{"compound": "CuTiZrS₄", "space_group": "Imma", "system": "neutral copper vacancy defect, 28-atom cell, from the pure elements", "method": "r2SCAN-L", "remark": "doubtful: it includes the strain energy of another functional's geometry", "defect formation energy [eV]": 0.1}
{"compound": "ZrTa₂WC₄", "space_group": "I4̄m2", "system": "neutral zirconium vacancy defect, 32-atom cell, from the pure elements", "method": "vdW-DF-cx", "remark": "doubtful: it includes the strain energy of another functional's geometry", "defect formation energy [eV]": 4.8}
{"compound": "FePt₂Ni", "space_group": "P4/mmm", "system": "neutral iron antisite on the platinum site, 32-atom cell, from the pure elements", "method": "PET-OMat-S (machine-learned potential)", "defect formation energy [eV]": 0.2}
{"compound": "Mg3Zn4O7", "space_group": "R3", "system": "neutral O vacancy (site 3 of 3), 28-atom cell, from the pure elements", "method": "r2SCAN", "defect formation energy [eV]": 5.2}
{"compound": "Hf2S3Se", "space_group": "Pm", "system": "neutral S interstitial, 24-atom cell, from the pure elements", "method": "PET-MAD-S 1.6+D3(BJ) (machine-learned potential)", "defect formation energy [eV]": 1.2}
{"compound": "Hf₅ZrC₆", "space_group": "P3̄m1", "system": "neutral hafnium vacancy defect (site 1 of 3), 36-atom cell, from the pure elements", "method": "PBEsol", "defect formation energy [eV]": 9.9}
{"compound": "Sc₆InGa", "space_group": "P4/mmm", "system": "neutral gallium vacancy defect, 32-atom cell, from the pure elements", "method": "LDA", "remark": "doubtful: it includes the strain energy of another functional's geometry", "defect formation energy [eV]": 3.7}
{"compound": "Hf₃S₂SeTe₃", "system": "neutral selenium antisite on the tellurium site in a sheet, 36-atom cell, from the pure elements", "method": "LDA", "remark": "doubtful: it includes the strain energy of another functional's geometry", "defect formation energy [eV]": -0.7}
{"compound": "MgLa₁₂In₃", "space_group": "P4/mmm", "system": "neutral lanthanum vacancy defect (site 1 of 5), 32-atom cell, from the pure elements", "method": "r2SCAN+SOC", "remark": "doubtful: it includes the strain energy of another functional's geometry", "defect formation energy [eV]": 0.8}
{"compound": "Mg₆VFeO₈", "space_group": "P4/mmm", "system": "neutral oxygen vacancy defect (next to 1 Fe, 4 Mg and 1 V), 32-atom cell, from the pure elements", "method": "PBEsol", "defect formation energy [eV]": 5.6}
{"compound": "Ca₂MnPd₃As₄", "space_group": "P4̄m2", "system": "neutral palladium antisite on the arsenic site (site 2 of 3), 30-atom cell, from the pure elements", "method": "r2SCAN", "defect formation energy [eV]": 0.3}
{"compound": "zircon-type LuCrO₄", "system": "neutral lutetium vacancy defect, 36-atom cell, from the pure elements", "method": "HSE06", "remark": "doubtful: it includes the strain energy of another functional's geometry", "defect formation energy [eV]": 10.4}
{"compound": "RaSr₃S₄", "space_group": "Cmmm", "system": "neutral strontium vacancy defect (site 1 of 2), 32-atom cell, from the pure elements", "method": "PBEsol", "defect formation energy [eV]": 7.6}
{"compound": "Cd₂Zn₄S₅Se", "space_group": "Cm", "system": "neutral zinc antisite on the cadmium site (next to 4 S), 36-atom cell, from the pure elements", "method": "MACE-MPA-0 (machine-learned potential)", "defect formation energy [eV]": -0.4}
{"compound": "TiRu2Al", "space_group": "P4/mmm", "system": "neutral Al-on-Ti antisite, 32-atom cell, from the pure elements", "method": "r2SCAN+rVV10", "remark": "doubtful: it includes the strain energy of another functional's geometry", "defect formation energy [eV]": 0.2}
{"compound": "Rh₂AgSe₄", "space_group": "I4₁/amd", "system": "neutral silver antisite on the rhodium site, 28-atom cell, from the pure elements", "method": "PET-OMat-S (machine-learned potential)", "defect formation energy [eV]": 1.5}
{"compound": "SnGe₂Te₃", "space_group": "P3m1", "system": "neutral germanium vacancy defect (site 1 of 2), 24-atom cell, from the pure elements", "method": "HSE06", "remark": "doubtful: it includes the strain energy of another functional's geometry", "defect formation energy [eV]": 0.3}
{"compound": "Sr2MnSi2O7", "space_group": "P-421m", "system": "neutral Si-on-Mn antisite, 48-atom cell, from the pure elements", "method": "r2SCAN", "defect formation energy [eV]": 2.9}
{"compound": "HfPtGe", "space_group": "Pnma", "system": "neutral germanium self-interstitial, 24-atom cell, from the pure elements", "method": "r2SCAN", "defect formation energy [eV]": 6.0}
{"compound": "ZnGaBi", "space_group": "F4̄3m", "system": "neutral interstitial hydrogen atom, 24-atom cell, from the pure elements", "method": "LDA", "remark": "doubtful: it includes the strain energy of another functional's geometry", "defect formation energy [eV]": 0.4}
{"compound": "Ta₂VC₂Si", "space_group": "I4mm", "system": "neutral silicon antisite on the tantalum site (5-fold site), 30-atom cell, from the pure elements", "method": "AM05", "remark": "doubtful: it includes the strain energy of another functional's geometry", "defect formation energy [eV]": 3.3}
{"compound": "BaMg₂Bi₂", "space_group": "I4/mmm", "system": "neutral barium vacancy defect, 45-atom cell, from the pure elements", "method": "r2SCAN", "remark": "doubtful", "defect formation energy [eV]": 3.4}
{"compound": "Na₂AgTlF₆", "space_group": "R3", "system": "neutral thallium antisite on the silver site, 40-atom cell, from the pure elements", "method": "HSE06", "defect formation energy [eV]": -1.2}
{"compound": "Ba₂Au₄Ga₃Sn", "space_group": "P4̄m2", "system": "neutral gold vacancy defect (site 3 of 3), 30-atom cell, from the pure elements", "method": "LDA", "remark": "doubtful: it includes the strain energy of another functional's geometry", "defect formation energy [eV]": 1.6}